r²SCAN+rVV10 gives the etch step (*Si)(*SiH)2SiCl + HCl(g) → (*SiH)2SiCl2 + *SiH (HCl breaking the Si-Si back bond) on Si(110):H (1 H per top Si) (cell area 1.25 nm²) (remark: not checked against measurements) an initial-state adsorption energy Ead (negative for binding) of -0.17 eV and an E_rxn (product minus isolated reactants) of -0.46 eV.